Computed values

According to RPBE, C adatom over second-layer C, dangling bond backed by three Si, near the SiO2 interface on polar 4H-SiC (0.5 Å into the amorphous SiO2 from interface 1, the Si face, (0001), of 4H-SiC against SiO2, total charge 0, reaction: among the atoms of C• + H2O, a step that breaks Si-C and O-H and forms C-H) (remark: one path at one site in one model; a more direct path may be much lower; not checked against measurements) has an apparent activation energy relative to the separated neutral dangling bond and gas-phase H2O of 0.70 eV. According to r2SCAN+rVV10, a gallium dangling bond back-bonded to three arsenic atoms near the interface of HfO2 with the (110) surface of GaAs (1.0 Å into the GaAs from interface 2, the lower (110) face of GaAs against HfO2, total charge 0, reaction: Ga• + H2O → Ga-OH + H) (remark: one path at one site in one model; the released atom ends up bonded, not free; not checked against measurements) has an apparent activation energy relative to the separated neutral dangling bond and gas-phase H2O of 0.11 eV and a FS energy referenced to the separated reactants, neutral dangling bond and gas-phase H2O of -0.73 eV.